Calculated properties

Task: estimate the HSE06@PBE result for Na5LiF6 (space group P-3m1).
Answer: calculated minimum direct band gap 8.363 eV

Q: What does r²SCAN+rVV10 give for an isolated sheet of SnSSe?
A: The calculated minimum direct band gap is 1.730 eV.